PET-OMAD-S (machine-learned potential) gives TiPd2Zn (space group #139) (remark: without LO-TO splitting) an ω_max(Γ) of 234 1/cm.

HSE gives Ca2Ni3Au (space group #166) (remark: without LO-TO splitting) an ω_max(Γ) of 230 1/cm.

GGA-PBEsol gives ordered Sc2In0.5Ga0.5C (space group #187) (remark: without LO-TO splitting) an ω_max(Γ) of 537 1/cm.

PET-OMat-S (machine-learned potential) gives ZrPd2Au (space group #139) (remark: without LO-TO splitting) an ω_max(Γ) of 170 1/cm.

SevenNet-0 (machine-learned potential) predicts that MgLaZnIn2 (space group #107) (remark: without LO-TO splitting) has an ω_max(Γ) of 267 1/cm.

LDA predicts that AuTlBr4 (space group #12) (biaxial ε∥ = -1.5%, (010) plane) (remark: doubtful: differences from other cells or methods may come from unequal k-meshes, smearings or other settings; without LO-TO splitting) has an ω_max(Γ) of 236 1/cm.

MACE-MPA-0 (machine-learned potential) predicts that Co4PtAl5 (space group #123) (remark: without LO-TO splitting) has an ω_max(Γ) of 362 1/cm.

r²SCAN predicts that Cs2RbRhF6 (space group #148) (+1.5% shear, axes [11-20] and [0001]) (remark: without LO-TO splitting) has an ω_max(Γ) of 543 1/cm.

LDA predicts that ordered Hg0.5Zn0.5Te (space group #122) (at a pressure of 4.5 GPa) (remark: without LO-TO splitting) has an ω_max(Γ) of 236 1/cm.

vdW-DF3-opt1 predicts that TaPd (space group P4/nmm) (remark: without LO-TO splitting) has an ω_max(Γ) of 194 1/cm.

r²SCAN+D3(BJ) predicts that CuAu-ordered CuAlSe2 (space group P-4m2) (+1.6% uniaxial strain along [110], other dimensions held) (remark: without LO-TO splitting) has an ω_max(Γ) of 375 1/cm.

SevenNet-l3i5 (machine-learned potential) predicts that cubic perovskite YAlO3 (space group Pm-3m) (remark: without LO-TO splitting) has an ω_max(Γ) of 726 1/cm.

PET-OMat-S (machine-learned potential) gives TaVMoRu (space group #216) (remark: without LO-TO splitting) an ω_max(Γ) of 232 1/cm.

optB88-vdW predicts that MgHgO2 (space group R-3m) (remark: without LO-TO splitting) has an ω_max(Γ) of 626 1/cm.

r²SCAN gives Sn3SiGe4 (space group Cm) (remark: without LO-TO splitting) an ω_max(Γ) of 344 1/cm.

PET-OMat-S (machine-learned potential) predicts that CsMg4P3 (space group #123) (remark: without LO-TO splitting) has an ω_max(Γ) of 351 1/cm.